hydroxylated wz-ZnO(0001) (5.6 μ-OH nm⁻²), surface O atom (bonded to 3 Zn, and to Zn of the adsorbate; level with the adsorbate-free surface's top heavy atom) beside the adsorbed product of the step O-ZnEt* + N2O → O-Zn(OEt)* + N2 (earlier: ZnEt2 binds at O-H and loses Et as C2H6), θ = 0.92 nm⁻²
functional: r2SCAN+rVV10
remark: the slab has an unscreened polarization field; the product may have lower forms
shortest bond length O-Zn: 2.03 Å
longest bond length O-Zn: 2.22 Å
bond length O-Zn (to the adsorbate): 1.85 Å